Calculated properties

monoclinic InGaZnO4 (space group No. 10), gallium-oxygen pair (Ga_{Zn}–O_{i}), with its cations ordered, net spin 1 μB at charge 0 and 0 μB at charge -1
functional: HISS
remark: one charge is never the lowest (negative U); this method missed its lab check
(0/-1) thermodynamic transition level above the valence band edge: 2.17 eV
(0/-1) thermodynamic transition level below the conduction band edge: 1.88 eV

beta-Si3N4 (space group P63/m), Hf on Si's site next to P on Si's site, in its lowest form at each charge
functional: r2SCAN
remark: its two charges lie on unlike sites or axes; not checked against measurements
(+1/-1) thermodynamic transition level above the valence band edge: 3.08 eV
rate of change with pressure of ET − EV for the (+1/-1) level: 12 meV/GPa
pressure coefficient of the depth of the (+1/-1) charge transition level below the conduction band edge: 2 meV/GPa

monoclinic HfO2 (space group P21/c), Ba on Hf's site next to Ta on Hf's site, in its lowest form at each charge
functional: HSE06
remark: not checked against measurements
(-1/-2) thermodynamic transition level above the valence band edge: 4.99 eV
rate of change with pressure of ET − EV for the (-1/-2) level: 4 meV/GPa
pressure coefficient of the depth of the (-1/-2) charge transition level below the conduction band edge: -3 meV/GPa

corundum (Al2O3), scandium atom occupying an aluminum lattice site (Sc_{Al}), in its lowest form at each charge
functional: DD-r2SCAN
remark: not checked against measurements
(0/-1) thermodynamic transition level above the valence band edge: 8.78 eV
rate of change with pressure of ET − EV for the (0/-1) level: 18 meV/GPa
pressure coefficient of the depth of the (0/-1) charge transition level below the conduction band edge: 32 meV/GPa

3R-MoS2 (space group R3m), Br on S's site, on the 3a site with 3 Mo neighbours at a mean 2.40 Å
functional: r2SCAN+rVV10 with HSE06 band edges
remark: this method missed its lab check
(+1/0) thermodynamic transition level above the valence band edge: 0.97 eV
(+1/0) thermodynamic transition level below the conduction band edge: 0.46 eV

ordered Hf0.5Zr0.5O2 (space group No. 4), palladium at an interstitial site (Pd_{i}), an ordered alloy
functional: HSE06
remark: a lower state may be missing; less sure for a partly filled d or f shell; the host's gap may be too narrow; this method missed its lab check
(+4/+2) thermodynamic transition level above the valence band edge: 1.18 eV
(+4/+2) thermodynamic transition level below the conduction band edge: 4.55 eV
(+2/+1) thermodynamic transition level above the valence band edge: 2.52 eV
(+2/+1) thermodynamic transition level below the conduction band edge: 3.22 eV
(+1/0) thermodynamic transition level above the valence band edge: 2.94 eV
(+1/0) thermodynamic transition level below the conduction band edge: 2.80 eV

monoclinic ZrO2 (space group No. 14), arsenic atom occupying an oxygen lattice site (As_{O}), on the O site with 3 Zr neighbours at a mean 2.09 Å, net spin 1 μB at charge +6 and 0 μB at charge +5, in a metastable form at charge +5
functional: HISS
remark: it has rearranged away from the named sites; one charge is never the lowest (negative U); an unsure charge correction; this method missed its lab check
(+6/+5) thermodynamic transition level above the valence band edge: 1.54 eV
(+6/+5) thermodynamic transition level below the conduction band edge: 4.59 eV

4H-SiC (space group P63mc), P on C's site next to vanadium (V, which isn't a vacancy) on Si's site, in its lowest form at each charge
functional: HSE06
remark: not checked against measurements
(+1/0) thermodynamic transition level above the valence band edge: 1.54 eV
rate of change with pressure of ET − EV for the (+1/0) level: 12 meV/GPa
pressure coefficient of the depth of the (+1/0) charge transition level below the conduction band edge: -9 meV/GPa

Ni adatom adsorbed above the outer Se atomic plane of free-standing monolayer Janus 2H-MoSSe
functional: r2SCAN+rVV10
remark: such values missed their lab check
(+1/0) thermodynamic transition level above the valence band edge: -0.08 eV
(+1/0) thermodynamic transition level below the conduction band edge: 1.75 eV
position of the +1/0 defect transition level relative to E_vac: -5.96 eV

Cd_W defect in a free-standing 2H-WS2 monolayer
functional: r2SCAN+rVV10 + SOC
remark: such values missed their lab check
(-1/-2) thermodynamic transition level above the valence band edge: 2.02 eV
(-1/-2) thermodynamic transition level below the conduction band edge: -0.31 eV
position of the -1/-2 defect transition level relative to E_vac: -3.71 eV

cuprite Cu2O, rhodium atom occupying a copper lattice site (Rh_{Cu})
functional: r2SCAN with HSE06 band edges
remark: spin-orbit coupling matters here, and is left out; less sure for a partly filled d or f shell
(+1/0) thermodynamic transition level above the valence band edge: 0.82 eV
(+1/0) thermodynamic transition level below the conduction band edge: 1.21 eV
(0/-1) thermodynamic transition level above the valence band edge: 1.65 eV
(0/-1) thermodynamic transition level below the conduction band edge: 0.39 eV

MgZnSe2 (space group P-4m2), Cr on Zn's site, an ordered alloy
functional: HSE06
remark: less sure for a partly filled d or f shell; the host's gap may be too narrow; this method missed its lab check
(+1/0) thermodynamic transition level above the valence band edge: 0.75 eV
(+1/0) thermodynamic transition level below the conduction band edge: 2.19 eV
(0/-1) thermodynamic transition level above the valence band edge: 2.48 eV
(0/-1) thermodynamic transition level below the conduction band edge: 0.46 eV

rhombohedral YOF (space group No. 166), iridium atom occupying an yttrium lattice site (Ir_{Y})
functional: G₀W₀@r2SCAN + r2SCAN relaxation energies
remark: spin-orbit coupling matters here, and is left out; less sure for a partly filled d or f shell; the host's gap may be too narrow; not converged with the cell's size; not checked against measurements
(-1/-2) thermodynamic transition level above the valence band edge: 4.33 eV

cubic diamond (C), sulfur-carbon pair (S_{C}–C_{i}), in its lowest form at each charge
functional: HSE06
(+2/+1) thermodynamic transition level above the valence band edge: 0.49 eV
rate of change with pressure of ET − EV for the (+2/+1) level: 0 meV/GPa
pressure coefficient of the depth of the (+2/+1) charge transition level below the conduction band edge: 5 meV/GPa

zinc-blende GaSb (space group No. 216), vanadium atom occupying a gallium lattice site, net spin 2 μB at charge 0 and 3 μB at charge -1
functional: DD-r2SCAN
(0/-1) thermodynamic transition level above the valence band edge: 0.57 eV
(0/-1) thermodynamic transition level below the conduction band edge: 0.14 eV

diamond cubic Si (space group Fd-3m), Au on Si's site next to interstitial Na, net spin 1 μB at charge +1 and 0 μB at charge 0
functional: HISS
remark: the spin is unsure; this method missed its lab check
(+1/0) thermodynamic transition level above the valence band edge: 0.41 eV
(+1/0) thermodynamic transition level below the conduction band edge: 1.01 eV

La_Mo defect in a free-standing 2H-MoSe2 monolayer
functional: r2SCAN+rVV10 + SOC
remark: such values missed their lab check
(+1/0) thermodynamic transition level above the valence band edge: -0.28 eV
(+1/0) thermodynamic transition level below the conduction band edge: 1.75 eV
position of the +1/0 defect transition level relative to E_vac: -5.76 eV

cubic La2O3 (space group No. 206), aluminum atom occupying a lanthanum lattice site (Al_{La}), on the 24d site with 6 O neighbours at a mean 2.45 Å
functional: r2SCAN with HSE06 band edges
remark: the carriers may be the host's own; r2SCAN misplaces the host's 4f levels; the host's gap may be too narrow; the carriers probably lie mostly on the host's atoms
(0/-1) thermodynamic transition level above the valence band edge: 4.54 eV
(0/-1) thermodynamic transition level below the conduction band edge: 0.38 eV

cubic CaF2, lanthanum-lanthanum pair (La_{Ca}–La_{Ca}), in its lowest form at each charge
functional: HSE06
remark: the pair may not be bound; not checked against measurements
(+2/+1) thermodynamic transition level above the valence band edge: 7.65 eV
rate of change with pressure of ET − EV for the (+2/+1) level: -15 meV/GPa
pressure coefficient of the depth of the (+2/+1) charge transition level below the conduction band edge: 91 meV/GPa

ferroelectric LiNbO3, tin atom occupying a niobium lattice site (Sn_{Nb})
functional: HSE06
remark: a charge may not be stable; the host's gap is unsure; not checked against measurements
(+2/+1) thermodynamic transition level above the valence band edge: 1.22 eV
(+2/+1) thermodynamic transition level below the conduction band edge: 3.91 eV

an extra Ge atom in phosphosilicate glass with one P to eight Si, mean over cells' lowest sites
functional: r2SCAN
remark: not checked against measurements; the glass is a bond-switching model
(+2/0) thermodynamic transition level above the valence band edge: 2.34 eV

ordered inverse spinel Zn2SnO4 (space group No. 91), sodium atom occupying a tin lattice site (Na_{Sn})
functional: G₀W₀@r2SCAN + r2SCAN relaxation energies
remark: a charge may not be stable; the host's gap may be too narrow; the carriers probably lie mostly on the host's atoms; not converged with the cell's size; not checked against measurements
(0/-1) thermodynamic transition level above the valence band edge: 1.29 eV

zinc-blende InP (space group F-43m), Cr on In's site, in its lowest form at each charge
functional: HSE06
(+1/0) thermodynamic transition level above the valence band edge: 0.23 eV
rate of change with pressure of ET − EV for the (+1/0) level: 3 meV/GPa
pressure coefficient of the depth of the (+1/0) charge transition level below the conduction band edge: 85 meV/GPa
measured: InP (F-43m): defect level above the valence band = 0.61 eV (for Cr, donor, Cr4+/Cr3+, DLTS and DLOS)

tetragonal HfSiO4 (space group No. 141), lanthanum atom occupying a hafnium lattice site (La_{Hf}), net spin 1 μB at charge 0 and 0 μB at charge -1
functional: HSE06
(0/-1) thermodynamic transition level above the valence band edge: 0.53 eV
(0/-1) thermodynamic transition level below the conduction band edge: 6.71 eV